Simulation summary

1. IrCuAl2 (space group Cmme), pressure: 1.5 GPa: r2SCAN+SOC density of states within about 0.2 eV of the Fermi level 0.076 states/eV per atom
2. Si3Mo2C2N3 (space group R3m), pressure: 16 GPa: r²SCAN density of states within about 0.2 eV of the Fermi level 0.198 states/eV per atom